Simulation summary

Formula; Symmetry; System; Theory; Remark; Result
bixbyite In2O3; Ia-3; Ge_In–Mg_In center, charge +1, spin 1/2, on the In site with 6 O at a mean 2.18 Å and the In site with 6 O at a mean 2.19 Å, about C1 symmetry, nucleus: O with 1 Mg at 2.09 Å and 3 In at 2.21 to 2.23 Å, 2.53 Å from the atom with the most spin; PBEsol on HSE06 geometries; a lower, rearranged state exists; "isotropic ¹⁷O hyperfine coupling a -19.7 MHz; axial ¹⁷O hyperfine coupling b (A∥ = a + 2b) -33.1 MHz; quadrupole coupling eQVzz/h of ¹⁷O -3.05 MHz; net spin on the atom (in its Voronoi cell) 0.212 electrons"
VN; P-6m2; Si on V's site; RPBE on r2SCAN geometries; not checked against measurements; solution energy (against bulk Si and bulk V) 3.67 eV
amorphous Ga-Zn oxide (Ga:Zn = 5:1); -; "O atom (neighbours Ga at 1.88 Å (which has 5 O), Ga at 1.90 Å (4 O), Ga at 1.98 Å (6 O), Zn at 2.48 Å (4 O); 2.59 Å from the defect) at interstitial H (charge -1; as H on metal; nearest metals Zn at 1.7 Å, Ga at 1.7 Å, Zn at 2.5 Å, Ga at 2.9 Å and Ga at 3.1 Å)"; LAK on r2SCAN geometries; "such values missed their lab check; a learned potential made the glass; usually not the lowest form at this charge"; "quadrupole coupling C_Q of ¹⁷O 3.94 MHz; field-gradient asymmetry η 0.65"
C; Fd-3m; Al on C's site next to interstitial C, in its lowest form at each charge; HSE06; -; "change in formation energy at a hydrostatic volume change of -1.5% (charge 0) 839 meV; change in formation energy at a hydrostatic volume change of +1.5% (charge 0) -820 meV; change in formation energy at -2% biaxial strain in the (001) plane in the most favourable orientation (charge 0) 1413 meV; change in formation energy at +2% biaxial strain in the (001) plane in the most favourable orientation (charge 0) -2482 meV; change in formation energy at -1% strain under uniaxial stress along [110] in the most favourable orientation (charge 0) 291 meV; change in formation energy at +1% strain under uniaxial stress along [110] in the most favourable orientation (charge 0) -662 meV"
rearranged form of bare monoclinic ZrO2(001), after replacing 2.8 O per nm² by S; -; reaction O(surface) + 1/2 S2(g) → S(surface) + 1/2 O2(g), 1.07 nm² cell; rev-vdW-DF2//r2SCAN+rVV10; not checked against measurements; mean reaction energy (from zero up to this coverage) 1.46 eV
H in-diffusion at Al-terminated NiAl(100); -; the most weakly bound atom of an adsorbed layer of 10.6 H atoms/nm² (7 per cell), with the others left on the surface, from its most stable site on the surface to that up to 2.15 Å deep; r2SCAN+rVV10 on rescaled rev-vdW-DF2 geometries; not checked against measurements; overall barrier (without zero-point energy) 0.71 eV
amorphous HfO2 slab bearing 6.7 OH per square nanometer of surface; -; loss peak (mostly the bend of OH bonded to two Hf) in the infrared difference spectrum (after less before, reacting groups only, field normal to the surface, 20 cm-1 line width) of the step O-HfCl3* + H2O → O-HfCl2(OH)* + HCl (earlier: HfCl4 binds at O-H and loses Cl as HCl), 1.2 nm² cell; r2SCAN+rVV10; "such values missed their lab check in r2SCAN+rVV10; one small patch, and a learned potential made the glass; the product may have lower forms"; harmonic wavenumber 1320 cm-1
quartz (O2Si); P3_221; Ge_Si–V_O center, net spin 1 μB at charge +1 and 0 μB at charge 0, in a metastable form at charge +1; HISS; one charge is never the lowest (negative U); "mass-weighted displacement ΔQ between the charge states (+1/0) 3.99 amu^½ Å; largest displacement of an atom between the charge states (+1/0) 0.46 Å"